Calculated properties

The reaction O-WF5* + tBuOH → O-WF4(OtBu)* + HF (co-reactant's ligand exchange; following O-H* + WF6 → O-WF5* + HF; the grafted W is bonded to one O of the surface) on α-cristobalite SiO2(101) at a hydroxyl coverage of 4.9 nm⁻² (one OH per silanol Si) (lateral cell size 1.63 nm²) was studied in r²SCAN+rVV10, where its vibrational zero-point contribution to the energy barrier from the adsorbed state equals -0.10 eV, its ΔZPE‡ relative to the separated reactants equals -0.08 eV, its ZPE correction to the pre-reaction adsorption energy equals 0.02 eV and its ZPE correction to the reaction energy from separated reactants to separated products equals -0.11 eV.
The etch step (*Ge)2(*GeH)Ge(OH) + HF(g) + H2O(g) → (*Ge)2GeF(OH) + *GeH2 + H2O(g) (HF breaking the Ge-Ge dimer bond, with H2O as the proton's relay) on Ge(100)-(2×1), with one OH and one H on each dimer, and every OH on the same side of the row (at the Ge that starts bonded to O at 1.80, Ge at 2.44, Ge at 2.45 and Ge at 2.51 Å, whose 2.51 Å bond breaks, 1.28 nm² cell) was studied in r²SCAN+rVV10, where its zero-point energy term ΔZPE in the reaction barrier from the adsorbed state equals -0.08 eV, its ZPE correction to ETS (referenced to the separated reactants) equals 0.11 eV, its E_coads(with ZPE) − E_coads(without ZPE) for both molecules before reaction equals 0.19 eV and its ZPE correction to the reaction energy (separated reactants → separated products) equals 0.01 eV.
Within r²SCAN+rVV10, the reaction WF4* → WF3* + F* (further dissociation; following WF6 → WF5* + F* and then WF5* → WF4* + F*; the grafted W is bonded to four W of the surface) on clean W(110) (lateral cell area of 1.13 nm²) is found to have a ZPE contribution to the activation energy of -0.02 eV and a ZPE contribution to the reaction energy ΔE of -0.01 eV.
Within r²SCAN+rVV10, the ligand transfer O* + Htfac → O-H* + tfac* (tfac = trifluoroacetylacetonate), which hands tfac to a top Ti atom (originally bonded to 5 O) on bare (110) surface of rutile TiO2 (A = 1.15 nm² per surface cell) (remark: sensitive to the slab's thickness) is found to have a difference in zero-point energy between the transition state and the adsorbed state (TS minus adsorbed) of -0.03 eV, a ZPE(TS) − ZPE(separated reactants) of -0.02 eV, a ZPE correction to the adsorption energy before reaction of 0.01 eV and a ZPE correction to the reaction energy (separated reactants → product) of -0.03 eV.
The reaction O-AlMe2* + N2O → O-AlMe(OMe)* + N2 (oxidant's insertion; following O-H* + AlMe3 → O-AlMe2* + CH4; the grafted Al is bonded to one O and one OH of the surface) on hydroxylated α-Al2O3(0001), with 15.3 bridging OH per nm² (1.37 nm² cell) was studied in r²SCAN+rVV10, where its ZPE shift of the forward reaction barrier, from the adsorbed state equals -0.07 eV, its zero-point correction to ETS, with the separated reactants as the zero of energy equals -0.05 eV, its ZPE correction to the adsorption energy of the unreacted adsorbed state equals 0.02 eV and its ZPE correction to the reaction energy, separated reactants → separated products equals 0.03 eV.
The reaction O-H* + O-ZnEt* → (O)2Zn* + C2H6 (later ligand exchange; following O-H* + ZnEt2 → O-ZnEt* + C2H6; the grafted Zn is bonded to two O and one OH of the surface) on hydroxylated monoclinic HfO2(001) surface bearing 7.6 bridging OH per nm² (lateral cell size 1.06 nm²) was studied in r²SCAN+rVV10, where its ΔZPE of the activation barrier equals -0.12 eV and its zero-point vibrational energy correction to the reaction energy with the products separated equals 0.00 eV.
The etch step SOCl2(g) → Cl (on 1 Ga) + SOCl (on 1 P) (SOCl2 breaking its S-Cl bond) on GaP(110) at zero adsorbate coverage (A = 1.25 nm² per surface cell) was studied in r²SCAN+rVV10, where its difference in zero-point energy between the transition state and the adsorbed state (TS minus adsorbed) equals -0.01 eV, its ZPE(TS) − ZPE(separated reactants) equals 0.00 eV, its ZPE correction to the adsorption energy before reaction equals 0.01 eV and its ZPE correction to the reaction energy (separated reactants → product) equals 0.02 eV.
The reaction PH3(g) + Cl* → PH2* + HCl(g) (exchange with a surface group; the molecule's H atom bonds to the surface group's Cl atom, and the rest of the molecule stays on the surface) at a surface Ga atom on otherwise clean GaAs(001)-c(4×4)α (a neighbouring As bears H, the dimer is the middle one of its block, 1.28 nm² cell) was studied in r²SCAN+rVV10, where its ZPE shift of the forward reaction barrier, from the adsorbed state equals -0.12 eV, its zero-point correction to ETS, with the separated reactants as the zero of energy equals -0.05 eV, its ZPE correction to the adsorption energy of the unreacted adsorbed state equals 0.07 eV and its ZPE correction to the reaction energy, separated reactants → separated products equals -0.03 eV.
The reaction In(CH3)3(g) → In(CH3)2* + CH3* (dissociative adsorption) at two neighbouring rebonded atoms at a step's foot (bare Si and bare Si) on otherwise hydrogen-covered silicon (001)-(2×1) surface with SB steps in the rebonded configuration (lateral cell area of 4.73 nm²) was studied in r²SCAN+rVV10, where its ZPE shift of the forward reaction barrier, from the adsorbed state equals -0.01 eV, its zero-point correction to ETS, with the separated reactants as the zero of energy equals -0.01 eV, its ZPE correction to the adsorption energy of the unreacted adsorbed state equals 0.00 eV and its ZPE correction to the reaction energy, separated reactants → product equals 0.08 eV.
The ligand transfer F* + GeCl4 → Cl* + GeFCl3, which hands Cl to a top Zn atom (originally bonded to 5 F) on (110) ZnF2 surface (A = 1.65 nm² per surface cell) was studied in r²SCAN+rVV10, where its difference in zero-point energy between the transition state and the adsorbed state (TS minus adsorbed) equals -0.01 eV, its ZPE(TS) − ZPE(separated reactants) equals 0.01 eV, its ZPE correction to the adsorption energy before reaction equals 0.02 eV and its ZPE correction to the reaction energy (separated reactants → separated products) equals 0.00 eV.
Within r²SCAN+rVV10, the etch step CF3I(g) → CF3 (on 1 O) + I (on 1 Ge) (CF3I breaking its C-I bond) on bare (110) surface of rutile GeO2 (1.07 nm² slab model) (remark: sensitive to the slab's thickness) is found to have a zero-point energy term ΔZPE in the reaction barrier from the adsorbed state of -0.01 eV, a ZPE correction to ETS (referenced to the separated reactants) of 0.00 eV, a zero-point energy correction to the adsorption energy prior to reaction of 0.02 eV and a zero-point energy correction to the reaction energy relative to the separated reactants of 0.05 eV.